PaTh$_2$O$_6$ [P-3m1], temperature: 2400 / PET-OMat / mean linear thermal expansion from 300 K to 2400 K in dynamics under a universal potential 16.4 10⁻⁶/K / largest less least expansion among the cell's axes, from 300 K to 2400 K, in dynamics under a universal potential 2.0 10⁻⁶/K